| compound | system | theory | remark | result |
|---|---|---|---|---|
| non-crystalline TiSi2O6 | reaction Ti-O + NH3 → Ti-NH2 + H-O of one molecule with one Ti-O bond, cleavage of one 1.82 Å bond chosen for a low-lying transition state, between an attacked Ti bonded to 6 O and a leaving O bonded to 1 Si and 1 Ti with a bond angle of 140° | PBE0-D3(BJ) on r2SCAN+rVV10 geometries | barely checked against measurements; a learned potential made the glass; other bonds change too; probably about 0.2 eV too low, to judge by coupled cluster on molecules; the search is unsure in glasses with a metal; the attacked bond doesn't fully break | ETS (vs. free gas + empty glass) 0.12 eV |
| hydroxylated m-HfO2(-111) surface bearing 2.3 terminal and 2.3 bridging OH plus 2.3 H2O per nm² | reaction O-H* + AlMe3 → O-AlMe2* + CH4 (first ligand exchange), 1.31 nm² surface cell | ωB97M-V//r2SCAN+rVV10 | r2SCAN+rVV10 missed its lab check on barriers | TS energy vs. separated reactants -0.98 eV; Eb,rev referenced to the adsorbed products 2.38 eV |